4H-silicon carbide, vacancy–magnesium defect pair (VSi–MgSi), kk configuration on Si sites, total magnetic moment 0 μ_B for q = 0 and 1 μ_B for q = -1, metastable configuration for q = -1 by HISS (remark: the same atoms are lower as another defect; the spin is unsure; may be a broken-symmetry spin state; such values missed their lab check) → E(q = 0, Req of q = -1) − E(q = 0, Req of q = 0) 0.49 eV, Huang–Rhys factor in charge state 0, starting from the geometry of charge state -1 7.0, effective phonon frequency ħΩ for charge state 0 in the 0/-1 configuration coordinate diagram 63 meV, E(q = -1, Req of q = 0) − E(q = -1, Req of q = -1) 0.46 eV, Huang–Rhys factor in charge state -1, starting from the geometry of charge state 0 6.7, effective phonon frequency ħΩ for charge state -1 in the 0/-1 configuration coordinate diagram 63 meV